Computed values

[optB86b-vdW] Sn2PbSi5 (Pm, monoclinic) (remark: doubtful): density of states within about 0.2 eV of the Fermi level = 0.034 states/eV per atom
[DFT-PBEsol] LaPd2In (P63/mmc), at 8 GPa (remark: doubtful: the average over energy may be far from the value at the Fermi level itself, and can even change the other way): density of states within about 0.2 eV of the Fermi level = 0.501 states/eV per atom
[revPBE] Au3Bi3In2Sn (P3m1, trigonal): density of states within about 0.2 eV of the Fermi level = 0.427 states/eV per atom
[GFN1-xTB (tight binding)] Si2CGe (R3m), +1.5% uniaxial strain along [11-20], other dimensions held: density of states within about 0.2 eV of the Fermi level = 0.105 states/eV per atom, energy relative to the unstrained cell = 1.816 meV/atom, uniaxial stress, positive in tension = 2.440 GPa
[AM05] Fe3CoB4 (Imm2, orthorhombic), +1% [100] uniaxial strain: density of states within about 0.2 eV of the Fermi level = 0.604 states/eV per atom, spin polarisation near the Fermi level = -59.27 %, largest spin moment on one atom = 1.563 μB
[DFT-PBE] Cr3GaO (Pm-3m, cubic), 5 GPa: density of states within about 0.2 eV of the Fermi level = 0.954 states/eV per atom
[PW91] layered perovskite Sr2RuO4 (I4/mmm, tetragonal): density of states within about 0.2 eV of the Fermi level = 0.477 states/eV per atom
[WC] TaAl (Pm-3m): density of states within about 0.2 eV of the Fermi level = 0.961 states/eV per atom, mean Fermi velocity = 4.390 10⁵ m/s, energy relative to the CuPt type structure = 150.3 meV/atom